When Zn3TeO6 [R3] is calculated with PBEsol, the calculated band gap is 1.22 eV.
We ran PET-MAD-S 1.6 (machine-learned potential) on Ti2WC2Si [P63mc] (remark: without LO-TO splitting) and found that its highest zone-center phonon frequency is 649 cm⁻¹.
When Bi (phase not stated) is measured, the band gap is 0.8 eV (monolayer, planar honeycomb bonded to SiC(0001), topologically nontrivial gap). We ran TPSS on bismuth-IV [Cmce, #64] and found that its calculated band gap is 0.00 eV.
We ran PBE on Zn$_4$Se$_3$Te [Cm, #8] (under uniaxial strain of +1% in the [010] direction) and found that its longest distance from Te to its first shell of neighbours is 2.652 Å and its mean transverse strain is -0.284 %.